Computed values

At the DFT-r2SCAN level, Y5GeS4 [I4/m] shows a states at the Fermi level of 0.34 per eV per atom.
At the r2SCAN+SOC level, RhAgBaCl₆ [P312, #149] shows a valence spin splitting of 12 meV and a conduction spin splitting of 11 meV.
According to r2SCAN shifted to the HSE06 gap, PuYO₅ [C2/c, #15] has a refractive index at long wavelengths of 2.22, an electronic permittivity of 4.91, a refractive index at 589 nm of 2.35, a birefringence at long wavelengths of 0.216, a birefringence at 589 nm of 0.238 and a Abbe number of 10.
According to DFT-r2SCAN, Co₃FeP₄ [Pm, #6] has a site moments (Fe) of 0.04 μB.
At the r2SCAN+rVV10 level, KAgCuBr5 [C2/c] shows a formation energy of -0.73 eV per atom.
At the r2SCAN+U level, Sr2FeAlO5 [Cmc21] shows an electron mass (along a) of 2.9 m_e and an electron mass (along c) of 7.5 m_e.
At the DFT-r2SCAN level, Al₄SiO₈ [C2/m, #12] shows a distance to the next valence band of 0.42 eV.
According to r2SCAN+rVV10 shifted to the HSE06 gap, VAcCsS₄ [P2₁/m, #11] has a calculated onset above band gap of 0.10 eV, an onset of direct absorption at 10 per μm of 2.25 eV, a direct absorption at 589 nm of 1.2 per μm and an efficiency of an ideal solar cell 0.5 μm thick by direct absorption of 20.7 %.
According to r2SCAN+U, NbTiO₄ [C2/m, #12] has a gap slope with pressure of -28.5 meV/GPa, a calculated gap slope with log volume of 4.70 eV, a calculated least direct gap slope with log volume of 4.74 eV, a log moment slope with log volume of 0.58 and a hydrostatic bulk modulus of 165 GPa.
According to DFT-r2SCAN, Ta₂ZnO₆ [Imm2, #44] has an electron density of states mass of 1.4 m_e, an effective density of conduction states at 300 K of 4.4e+19 per cm³, a distance to the next conduction band of 0.25 eV, a hole mass of 2.2 m_e, a hole density of states mass of 3.6 m_e and an effective density of valence states at 300 K of 1.7e+20 per cm³.
At the r2SCAN+rVV10 level, Zn₂O₂F₄ [C2/m, #12] shows an electron mass (along a) of 3.5 m_e and an electron mass (along b) of 7.9 m_e.
At the DFT-HSE06 level, Tc₂CoTlO₈ [C2/m, #12] shows a sizes of the largest moments within atomic spheres (Co) of 2.53 μB and a sizes of the largest moments within atomic spheres (Tc) of 0.20 μB.
At the r2SCAN+rVV10 level, Na3Sn4Cl12 [Im-3] shows a plasma frequency of 1.77 eV, a rms Fermi velocity of 4.69 ×10⁵ m/s and a resistivity times mean free path of 77.9 ×10⁻¹⁶ Ω m².
According to r2SCAN+rVV10, Tb₂Cs₃Br₉ [R-3c, #167] has a hole mass (in the ab plane) of 1.8 m_e and a hole mass (along c) of 2.4 m_e.
According to r2SCAN+rVV10, Co₂Pr₂I [P6₃/mmc, #194] has an interband ε2 (0.5 eV) of 39, an interband ε2 (0.75 eV) of 17, an interband ε2 (1 eV) of 13, an interband ε2 (1.25 eV) of 16, an interband ε2 (1.5 eV) of 18 and an interband ε2 (2 eV) of 18.
According to DFT-r2SCAN, GaZnAg [I4mm, #107] has a mean Bader basin volume (Ag) of 18.6 Å³, a mean Bader basin volume (Zn) of 14.3 Å³ and a mean Bader basin volume (Ga) of 16.1 Å³.
At the DFT-r2SCAN level, Co₅NbMg₂B₂ [P4/mbm, #127] shows a volume of 11.2 Å³ per atom.
According to DFT-r2SCAN, the 99Ru Mössbauer resonance in Pb₃RuLa₅ [P6₃/mcm, #193] has an isomer shift against Ru metal (Ru) of 0.47 mm/s, a quadrupole coupling (Ru) of -0.04 mm/s, a field gradient Vzz (Ru) of -0.47 ×10²¹ V/m² and a field gradient's asymmetry (Ru) of 0.00.
At the r2SCAN+U level, NiCdNa₂Cl₆ [R3, #146] shows a nearest neighbours (Ni–Cl) of 2.43 Å, a nearest neighbours (Cd–Cl) of 2.60 Å and a nearest neighbours (Na–Cl) of 2.71 Å.
At the DFT-r2SCAN level, BiCd2O2(PO4) [Cmc21] shows an energy above hull of 0.0 meV/atom, a cohesive energy of 4.29 eV/atom, a density of 6.85 g/cm³ and a formation energy with spin-orbit coupling of -1.757 eV/atom.
According to DFT-r2SCAN, Pt₂RuTa [P4/mmm, #123] has a unscreened plasma energy of free electrons of 4.60 eV, a least unscreened plasma energy over polarisations of 4.07 eV, a lowest plasmon of 14.19 eV, a sunlight absorbed by an opaque piece of 40 %, a daylight through a 10 nm film of 9 % and a width of hyperbolic range of 0.00 eV.
According to DFT-r2SCAN, SnCe₃ [Pm-3m, #221] (remark: metallic, and in good metals electrons carry most of the heat) has a bulk over shear modulus of 1.26, a longitudinal sound speed of 3.20 km/s, a transverse sound speed of 1.99 km/s, a mean sound speed of 2.19 km/s, a Debye temperature of 213 K and a minimum lattice thermal conductivity of 0.42 W/(m K).
According to r2SCAN+rVV10, Cr₅KTe₈ [C2/m, #12] has a plasma frequency of 0.94 eV, a rms Fermi velocity of 1.86 ×10⁵ m/s, a resistivity times mean free path of 114 ×10⁻¹⁶ Ω m², a lowest plasma frequency of 0.68 eV, a highest plasma frequency of 1.12 eV and a resistivity times mean free path along best axis of 86.8 ×10⁻¹⁶ Ω m².
According to DFT-r2SCAN, Ag2Pd(NO2)4 [P21/c] has a r2SCAN gap without the coupling of 2.17 eV.